DFT results

[LAK on r2SCAN geometries] SiGe (F-43m) with In on 1.56% of the Ge sites (3.7×10²⁰ cm⁻³), ordered alloy, periodic array of neutral dopants, at the undoped r2SCAN lattice, no spin-orbit coupling (remark: not checked against measurements): doped-to-undoped band velocity ratio at the Fermi surface, corrected for supercell band folding = 0.93, unfolded-band spectral weight at kF = 80 %, contribution of indium orbitals to the band on the Fermi surface (FS) = 6.1 %, replaced-atom character of the undoped band at the Fermi surface = 0.9 %
[r2SCAN+rVV10] polar orthorhombic (Pca21) ZrO2 with Ba on 3.12% of the cation sites and compensating vacancies on 1.56% of the O sites, biaxially strained (-3%) (001) film, single Zr31BaO63 SQS, coherent polarization reversal through the tetragonal structure (remark: not checked against measurements; the reversed state isn't stable): energy barrier to attain the tetragonal phase = 45.5 meV per formula unit
[r2SCAN + Boltzmann transport with a constant mean free path] Li2Si (space group R-3m), r2SCAN structure (remark: this method missed its lab check; so anisotropic that a polycrystal's value can lie far from the mean): ordinary Hall coefficient for B ∥ a and ωcτ ≪ 1 at 295 K (RH < 0 for electrons) = -3.98 ×10⁻¹⁰ m³/C, RH (ordinary, B → 0, B ∥ c, T = 295 K, negative if electron-like) = -1.97 ×10⁻¹⁰ m³/C, orientationally averaged weak-field ordinary Hall coefficient at 295 K = -3.31 ×10⁻¹⁰ m³/C
[LAK on r2SCAN geometries] low-density a-InGaZnO4 (ρ = 4.75 g/cm³), O atom (bonded to 2 In and 1 Zn at 1.92 to 2.18 Å), pristine, quenched model 6 (remark: such values missed their lab check; a learned potential made the glass): C_Q(¹⁷O) = 3.64 MHz